First-principles data

At the one-shot HSE06 on r2SCAN+rVV10 orbitals and geometries level, a free-standing (001) slab of polar orthorhombic (Pca21) HfO2 with 6 cation layers (polar axis along c, 1×2 supercell (52 Å²) with 2 OH⁻ adsorbed on the positive surface and 2 H⁺ on the negative, 1 Ti substituting for Hf in the positive surface's outermost cation layer) (remark: not checked against measurements) shows a dopant formation energy with rutile TiO2 as source and monoclinic HfO2 as sink of -0.698 eV per Ti. At the one-shot HSE06 on r2SCAN+rVV10 orbitals and geometries level, a free-standing (100) slab of polar orthorhombic (Pca21) ZrO2 with 6 cation layers (polar axis c, 1×2 cell, bare, doped with 1 Ti for Zr per 51 Å² cell, dopants in the middle layers) (remark: not checked against measurements; includes the doped film's leaving its phase) shows a dopant formation energy with rutile TiO2 as source and monoclinic ZrO2 as sink of -0.561 eV per Ti. At the one-shot HSE06 on r2SCAN+rVV10 orbitals and geometries level, a free-standing (001) slab of polar orthorhombic (Pca21) Hf0.5Zr0.5O2 with 6 cation layers (polar axis c, Hf and Zr in alternate planes, 1×2 cell, with 2 × (OH⁻ added on the positive face and H⁺ added on the negative face), doped with 1 Ti for Hf per 53 Å² cell, dopants in the outermost cation layer at the polarization's positive face) (remark: not checked against measurements) shows a dopant formation energy with rutile TiO2 as source and monoclinic HfO2 as sink of -0.645 eV per Ti.